With optB86b-vdW, we obtain for Ir2Si in Pnma a calculated bandgap of 0.0 eV.